## gittinsite (CaZrSi₂O₇), Ge on the Si site, 1/6 substitution
PBEsol results
substitutional energy: 3.55 eV

## K2VCl3F in Immm, Se substituting for Cl (next to 1 V), 1 in 15
HSE06 results
remark: not the ground state
substitutional energy: 2.01 eV

## VSn₄S₃Se₇ in #156, Bi on the Sn site (site 2 of 4), 1/12 substitution
rVV10 results
substitutional energy: 0.78 eV

## Au₂Ag in #70, Mg on the Ag site, 1/8 substitution
OFR2 results
remark: doubtful: it includes the strain energy of another functional's geometry
substitutional energy: -1.27 eV

## Heusler MnCo2Si in Fm-3m, Zn substituting for Co, 1 in 16
PET-OMat-S (machine-learned potential) results
substitutional energy: 1.61 eV

## 2H-CuAlO2 in P63/mmc, Co substituting for Cu, 1 in 8
r2SCAN results
remark: doubtful: the run may have ended in a false, metastable or unconverged electronic or spin state
substitutional energy: 0.84 eV

## stannite-type Cu₂HgSnSe₄, Au on the Cu site, 1/8 substitution
PBEsol results
substitutional energy: 0.65 eV

## Zr3TiO8 in Fmm2, Bi substituting for Zr (4-fold site), 1 in 6
LDA results
remark: doubtful: it includes the strain energy of another functional's geometry
substitutional energy: 8.41 eV

## AlB2-type HfB2 in P6/mmm, Fe substituting for Hf, 1 in 8
PET-OMat-S (machine-learned potential) results
substitutional energy: 3.68 eV

## ilmenite-type ZnTiO3 in R-3, Si substituting for Zn, 1 in 8
SOGGA results
substitutional energy: -0.28 eV

## Y₆PdNi in #26, Ti on the Y site (site 2 of 4), 1/24 substitution
PBEsol results
remark: doubtful
substitutional energy: 1.12 eV

## GaBPAs in #160, Si on the Ga site, ε_biaxial = -1.2%, strain plane (0001) in the ordered-cell basis, doping level 1/7
PET-MAD-S 1.6 (machine-learned potential) results
substitutional energy: 0.18 eV

## Y₂Sc₃InN₆ in #99, Cd on the In site, 1/4 substitution
LDA results
remark: doubtful: it includes the strain energy of another functional's geometry
substitutional energy: 1.05 eV

## Eu₂CoS₂Te₂O₁₄ in #2, Se on the O site (site 7 of 7), 1/28 substitution
r2SCAN results
substitutional energy: 3.79 eV

## HfZr₂TaS₈ in #12, P on the S site (site 3 of 4), 1/16 substitution
r²SCAN+SOC results
remark: doubtful: it includes the strain energy of another functional's geometry
substitutional energy: 2.59 eV

## Cd4Zn3S7 in Imm2, As substituting for S (site 4 of 7), 1 in 14
AM05 results
remark: doubtful: it includes the strain energy of another functional's geometry
substitutional energy: 2.42 eV